First-principles data

Task: estimate the r2SCAN+rVV10 result for the reaction TiCl4 → TiCl3* + Cl* (dissociative adsorption) on Mo(110), with half a layer of O in threefold hollows (2×1) (1.12 nm² cell) (remark: the saddle covers only a later part of the step).
Answer: Bader net atomic charge on the reacting Mo atom, transition state 0.40 e, Bader net atomic charge on the reacting Ti atom, transition state 2.06 e and Bader net atomic charge on the reacting Cl atom, transition state -0.58 e

Task: estimate the r2SCAN+rVV10 result for the reaction O-Mo(NtBu)2(NMe2)* + H2O + H2O → O-Mo(NtBu)2(OH)* + HNMe2 + H2O (co-reactant's ligand exchange; following O-H* + Mo(NtBu)2(NMe2)2 → O-Mo(NtBu)2(NMe2)* + HNMe2; the grafted Mo is bonded to one O of the surface) on OH-terminated α-cristobalite SiO2(101), 4.9 single SiOH/nm² (1.63 nm² cell).
Answer: Bader net atomic charge on the reacting Mo atom, transition state 2.38 e and Bader net atomic charge on the reacting N atom, transition state -1.16 e